At the DFT (r2SCAN) level, ζ-FeZn13 shows an absorption of a small sphere in water (400 to 700 nm) of 7.8 μm²/μm³ and an absorption of a small sphere in water (700 to 1350 nm) of 3.0 μm²/μm³.
According to r2SCAN+rVV10, orthorhombic Au2SiTe3 [Imm2] has an absorption of a small sphere in water (400 to 700 nm) of 11 μm²/μm³ and an absorption of a small sphere in water (700 to 1350 nm) of 5.9 μm²/μm³.